Simulation summary

Sr$_2$NiO$_2$Br$_2$ (space group I4/mmm), nonmagnetic calculation
functional: DFT (LDA)
density of states within about 0.4 eV of the Fermi level: 0.705 states/eV per atom

HfPtCuIn (space group F-43m)
functional: DFT-r2SCAN
density of states within about 0.4 eV of the Fermi level: 0.336 states/eV per atom

Zr$_2$W$_3$TiC$_6$ (space group P4mm), ε$_{biax}$ = +1% in the (100) plane
functional: r2SCAN-L
density of states within about 0.4 eV of the Fermi level: 0.386 states/eV per atom

PuPd$_2$Si$_2$ (space group I4/mmm), ε$_{biax}$ = +0.8% in the (110) plane
functional: DFT-PBEsol
density of states within about 0.4 eV of the Fermi level: 1.661 states/eV per atom
energy relative to the unstrained cell: 1.201 meV/atom
mean in-plane stress, positive in tension: 1.325 GPa

CoPd$_4$Ni$_8$ (space group C2/m)
functional: DFT-PBEsol
density of states within about 0.4 eV of the Fermi level: 1.423 states/eV per atom
spin polarisation near the Fermi level: -63.61 %
largest spin moment on one atom: 1.864 μB

Ca3W2N6 (space group I4/mmm)
functional: MVS
density of states within about 0.4 eV of the Fermi level: 0.074 states/eV per atom

Ti$_8$Fe$_3$Ag (space group P4/mmm)
functional: DFT-r2SCAN
density of states within about 0.4 eV of the Fermi level: 0.881 states/eV per atom
shear modulus (Hill average): 72.94 GPa
Young's modulus (Hill average): 187.7 GPa
elastic constant C11: 290.9 GPa
elastic constant C12: 67.67 GPa
elastic constant C13: 97.39 GPa

Ge$_3$Si$_2$C (space group P3m1), under uniaxial strain of +3% in the [0001] direction
functional: DFT-PBEsol
density of states within about 0.4 eV of the Fermi level: 0.187 states/eV per atom
energy relative to the unstrained cell: 10.17 meV/atom
uniaxial stress, positive in tension: 5.953 GPa